First-principles data

rhombohedral TiV3C3 in R3m (-1.5% (0001) biaxial strain) was studied in GFN1-xTB (tight binding), where its energy relative to the unstrained cell equals 2.651 meV/atom and its mean in-plane stress, positive in tension equals -4.652 GPa.
Bi2CuAgO4 in P-6m2 was studied in DFT-LDA, where its electron effective mass equals 0.40 m_e.